At the GGA-PBEsol level, monoclinic HfTi2Fe2OsAl6 (space group Cm) shows a cell volume per atom of 14.0 Å^3/atom.
At the PBEsol+D3(BJ) level, tetragonal AgInSnTe4 (space group I-4) shows a harmonic average of the effective mass of holes over crystal directions of 0.169 m_0.
At the HSE level, tetragonal Ca3PN3 (space group P4/mmm) shows an E_form of -0.62 eV per atom.
According to GGA-PBEsol, MgZn7O8 (space group P3m1) (+3% biaxial strain in the (0001) plane) has an E(ε) − E(0) of 13.17 meV atom⁻¹ and an average in-plane normal stress (+ tensile, − compressive) of 5.769 GPa.
According to DFT-LDA, rhombohedral Ni3C (nickel carbide) (space group R-3c) has a cell volume per atom of 9.2 Å^3/atom.
At the optB86b-vdW level, monoclinic NiSc2S4 (space group C2/m) (remark: not the ground state; doubtful) shows an effective mass of electrons of 4.50 m_0.
According to vdW-DF, monoclinic Hf3TiO8 (space group C2/m) (-2.4% biaxial strain parallel to (001), zero out-of-plane strain) has an E(ε) − E(0) of 21.94 meV atom⁻¹ and an average in-plane normal stress (+ tensile, − compressive) of -12.10 GPa.
According to r²SCAN, Mg3Au4Al (space group P4/mmm) has a room-temperature resistivity of 9.2 micro-ohm cm.
According to SG4, tetragonal Sn2PbC (space group I-42d) has an E_form of 0.67 eV per atom.
At the GGA-PBEsol level, trigonal InGaTe (space group P3m1) shows an E_form of -0.15 eV per atom.
According to CAM-B3LYP, rhombohedral InGaAl3N5 (space group R3m) (remark: doubtful: the k-mesh, or the interpolation on it, may be too coarse) has a computed bandgap of 6.40 eV.
According to HSE, orthorhombic HfTiS4 (space group Pmn2_1) has a computed bandgap of 1.14 eV.
According to GGA-PBEsol, orthorhombic InAsO4 (indium arsenate) (space group Cmcm) has a computed bandgap of 1.45 eV.
At the MACE-MPA-0 (machine-learned potential) level, tetragonal WPtCd (space group P4/nmm) (-1.5% (001) biaxial strain) shows a lowest Γ-point phonon frequency excluding acoustic modes (imaginary reported as negative) of 25.10 cm-1.
According to GGA-PBEsol, orthorhombic MgHg3SeTe3 (space group Amm2) has a cell volume per atom of 32.7 Å^3/atom.
At the Stillinger-Weber (force field) level, trigonal Cd3Hg3Se5Te (space group P3m1) (-1% (10-10) biaxial strain) shows an E(ε) − E(0) of 1.597 meV atom⁻¹ and an average in-plane normal stress (+ tensile, − compressive) of -0.893 GPa.
At the r²SCAN+SOC level, hexagonal CaRhP (space group P6_3/mmc) shows a cell volume per atom of 19.5 Å^3/atom.
At the GGA-PBEsol level, hexagonal TiBC (space group P6_3/mmc) (in the ScBC lattice) shows a ρλ product along [001] of 5.429 10⁻¹⁶ Ω m².
At the rev-vdW-DF2 level, rhombohedral SiP (silicon phosphide) (space group R-3m) shows an E_form of -0.14 eV per atom. Experimentally, SiP (Cmc21) has a formation enthalpy of -15 kcal/mol, or -0.325 eV/atom.
According to PBEsol+U+D3(BJ), Mg2BiSbO6 (space group R-3) has an elastic-constant Debye temperature T_D of 503.9 K.
According to revM06, cubic SrSc2O4 (strontium scandate) (space group Fd-3m) (in the CaSc2O4 lattice) has a computed bandgap of 7.43 eV.
According to r²SCAN, monoclinic Hf2VCN2 (space group Cm) has a cell volume per atom of 11.2 Å^3/atom.
According to WC, Ti6Cd2Cu (space group Fmmm) (+2.25% uniaxial strain along [010], other dimensions held) has a near-Fermi-level density of states (DOS, window half-width ≈ 0.2 eV) of 0.868 states/eV per atom.
According to GGA-PBEsol, orthorhombic BeB2C2 (space group Pnnm) has a modulus of rigidity (Hill average) of 111.2 GPa, an isotropic Young's modulus in the Voigt–Reuss–Hill (VRH) scheme of 273.9 GPa, a VRH Poisson's ratio of 0.232, a v_L (polycrystal) of 11.36 km/s and a shear sound speed (polycrystalline) of 6.715 km/s.